Computed values

We ran LDA on ZrTiN in Pmn21 and found that its density of states N(E) averaged over approximately E$_F$ ± 0.4 eV is 0.562 states/eV per atom.